Computed values

Calculations on the (110) surface of AlCo6Mn5 (Cmmm) with r²SCAN yield a surface energy of 2.40 J/m^2.
With r2SCAN+D4, we obtain for the (110) surface of Au2Bi (Fd-3m) a surface energy of 0.90 J/m^2.
With r²SCAN, we obtain for ZnAl4As4Se (Pmn21) a density ρ of 4.01 g/cm3, an energy above the lowest-energy combination of other phases of 1 meV atom⁻¹ and a cohesive energy per atom of 3.65 eV per atom.
Calculations on rock salt titanium monocarbide (Fm-3m) (type: zinc blende) with r²SCAN yield a relative energy of the zinc-blende phase of 669 meV atom⁻¹.